Zn₃CdTe₂Se₂ (Cmm2) by optB88-vdW -> computed band gap Eg 0.7 eV
HfTiO₄ (hafnium titanium oxide) (Pmn2₁), (100)-oriented surface, 7.8 Å thick by GGA-PBEsol -> electron affinity 3.4 eV
HfSSe (P3m1), 2D sheet, 2 ML by PBE0@PBE -> electron affinity 4.4 eV
intermetallic NiAl₅ (P2/m) by GGA-PBEsol -> lowest Γ-point phonon frequency excluding acoustic modes (imaginary reported as negative) 97.68 cm-1